Simulation summary

Ge3 O2 Sc4 Y2 [No. 139] by PBEsol → E$_{f}$ -1.75 eV atom⁻¹